Simulation summary

| Compound | Space group | Method | Result | expt. |
|---|---|---|---|---|
| double perovskite CuCs2SbCl6 | - | hybrid DFT (HSE06) | theoretical Eg^dir 2.83 eV | - |
| LiInC2O6 | C2/c | hybrid DFT (HSE06) | theoretical Eg^dir 5.80 eV; crystallographic density Dx 3.71 g/cm³; decomposition energy (negative if stable) 38 meV atom⁻¹ | - |
| TaLiO2 | P63/mmc | hybrid DFT (HSE06) | theoretical Eg^dir 2.72 eV; crystallographic density Dx 9.66 g/cm³ | - |
| BiTlRb2O3 | P213 | r2SCAN+rVV10 | theoretical Eg^dir 2.20 eV | - |
| hafnium triselenide | P21/m | hybrid DFT (HSE06) | theoretical Eg^dir 1.30 eV | - |
| Li2Si3B2O10 | P3121 | hybrid DFT (HSE06) | theoretical Eg^dir 7.73 eV | - |
| Ba3PCl3 | Pm-3m | hybrid DFT (HSE06) | theoretical Eg^dir 1.65 eV | - |
| phenakite-type beryllium phosphorus nitride | - | hybrid DFT (HSE06) | theoretical Eg^dir 5.76 eV | - |
| Bi13O20 | R3 | hybrid DFT (HSE06) | theoretical Eg^dir 2.38 eV; theoretical electronic band gap Eg with SOC included 2.40 eV | - |
| Hg3Nb2O2F8 | P1 | hybrid DFT (HSE06) | theoretical Eg^dir 2.50 eV | - |
| AlInS3 | Cc | HSE06+D3 | theoretical Eg^dir 3.02 eV; crystallographic density Dx 3.48 g/cm³; decomposition energy (negative if stable) 63 meV atom⁻¹ | - |
| antifluorite K2O | Fm-3m | hybrid DFT (HSE06) | theoretical Eg^dir 3.78 eV | - |
| KSn2SbTe4 | R-3m | hybrid DFT (HSE06) | theoretical Eg^dir 0.69 eV | - |
| SrSn2P2 | R-3m | hybrid DFT (HSE06) | theoretical Eg^dir 0.24 eV | - |
| CaNaHF2 | R-3m | hybrid DFT (HSE06) | theoretical Eg^dir 5.56 eV | - |
| indium(II) selenide | I4/mcm | hybrid DFT (HSE06) | theoretical Eg^dir 0.40 eV | InSe (rhombohedral, R3m): smallest direct gap = 1.35 eV |
| SnCaI4 | Pmm2 | hybrid DFT (HSE06) | theoretical Eg^dir 2.04 eV; theoretical electronic band gap Eg with SOC included 1.78 eV | - |
| NaReN3 | P1 | DFT (PBEsol) | theoretical Eg^dir 0.20 eV; theoretical electronic band gap Eg with SOC included 0.00 eV | - |
| Li2ZrC3N6 | R-3c | DFT (r2SCAN) | theoretical Eg^dir 2.72 eV | - |
| TlRbCl2 | P4/mmm | hybrid DFT (HSE06) | theoretical Eg^dir 4.62 eV | - |
| Ta4K2O11 | R-3c | DFT (r2SCAN) | theoretical Eg^dir 4.01 eV | - |
| actinium trihydride | Fm-3m | DFT (r2SCAN) | theoretical Eg^dir 1.27 eV | - |
| CuLiS | P63/mmc | hybrid DFT (HSE06) | theoretical Eg^dir 2.15 eV | - |
| Li2NaSb | I-4m2 | hybrid DFT (HSE06) | theoretical Eg^dir 1.59 eV | - |